DFT results

GaAlB2N4 (#6) by GW (G0W0@r2SCAN) => computed band gap 5.30 eV
NaGeP (#160) by GGA-PBEsol => bulk modulus 43 GPa
ZrAgCu4 (#216) by HSE => electronic density of states near the Fermi level (within about 0.2 eV) 0.415 states/eV per atom
Mg3Hf2TiIr3Al3 (#44), +1.5% biaxial strain in the (001) plane by GGA-PBEsol (remark: doubtful) => mean high-frequency relative permittivity 19.48, static refractive index n(0) averaged over directions 4.413
HfPtSi (#186) by r²SCAN (remark: doubtful) => polarization-averaged intraband plasma energy 2.164 eV, intraband plasma frequency ω_p (E ∥ c) 1.644 eV, ρλ product along [001] 51.74 10⁻¹⁶ Ω m²
V2Pd (#69) by rSCAN => electronic density of states near the Fermi level (within about 0.2 eV) 0.984 states/eV per atom, Fermi-surface average of v_F 3.259 10⁵ m/s
BaMgS2 (Cmcm) by GGA-PBEsol => frequency of the lowest Γ-point optical mode (negative values denote imaginary frequencies) -48.54 cm⁻¹, mean high-frequency relative permittivity 4.957, static refractive index n(0) averaged over directions 2.226
Rb2AlH5 (#123), on the lattice of Cs2AlH5 by GW (G0W0@r2SCAN) => computed band gap 4.47 eV
CuGeSbTe (#160) by SevenNet-0 (machine-learned potential) => mean atomic volume 28.2 Å³/atom
Ni2PtAg3Bi6 (#148), +0.5% biaxial strain in the (0001) plane by AM05 => electronic density of states near the Fermi level (within about 0.4 eV) 0.413 states/eV per atom
InFeB2O6 (#148) by PBEsol+SOC (remark: not the ground state) => net magnetization 0.50 μB/atom
Sr2PtZnN (#123), on the lattice of Sr2NiZnN by r²SCAN => polarization-averaged intraband plasma energy 5.282 eV, in-plane Drude plasma frequency 4.375 eV, intraband plasma frequency ω_p (E ∥ c) 6.739 eV, ρ × λ (directional average) 11.59 10⁻¹⁶ Ω m², product of resistivity and electron mean free path in the ab plane 17.63 10⁻¹⁶ Ω m², ρλ product along [001] 6.878 10⁻¹⁶ Ω m²
Zr2AuCu (#123) by PET-OMat-S (machine-learned potential) (remark: doubtful: it relaxed to a cell whose proportions differ from the given one's by over 8%) => C44 41.64 GPa, VRH Poisson's ratio 0.427
Ba5Te3SSe (#8), +3.6% shear strain between [001] and [010] by r²SCAN => frequency of the lowest Γ-point optical mode (negative values denote imaginary frequencies) 44.85 cm⁻¹
RbYSTe (#160) by PET-MAD-S 1.6 (machine-learned potential) => C44 24.31 GPa, VRH Poisson's ratio 0.240, longitudinal wave velocity of the polycrystalline aggregate 4.094 km/s, isotropic aggregate V_S 2.396 km/s, elastic-constant Debye temperature T_D 249.0 K
TiPd2Cu (#139) by HISS+SOC => computed band gap 0.00 eV